Formula & Symmetry & Case & Functional & Calculated band gap [eV] \\
\hline
TiLiSi2O6 clinopyroxene(001) surface & C2/c, #15 & thickness t = 7.4 Å & DFT-HSE06 & 1.96 \\